First-principles data

At the r2SCAN+rVV10 level, the etch step NF3(g) → F (on 1 Ga) + NF2 (on 1 As) (NF3 breaking its N-F bond) on bare GaAs(110) (1.35 nm² cell) (remark: charges from the smooth valence density) shows a transition-state Bader charge q of the reacting gallium atom of 0.77 e, a transition-state Bader charge q of the reacting nitrogen atom of 0.85 e and a transition-state Bader charge q of the reacting fluorine atom of -0.41 e.

At the r2SCAN+rVV10 level, the reaction O-GaCl2* + Sb(SiMe3)3 → O-GaCl(Sb(SiMe3)2)* + SiMe3Cl (ligand swap with a co-reactant; following O-H* + GaCl3 → O-GaCl2* + HCl; the grafted Ga is bonded to one O and one OH of the surface) on OH-terminated α-cristobalite SiO2(101), 4.9 single SiOH/nm² (lateral cell area of 1.63 nm²) shows a transition-state Bader charge of the reacting Ga atom of 1.33 e, a transition-state Bader charge of the reacting Cl atom of -0.65 e, a transition-state Bader charge of the reacting Sb atom of -0.50 e and a transition-state Bader charge of the reacting Si atom of 2.66 e.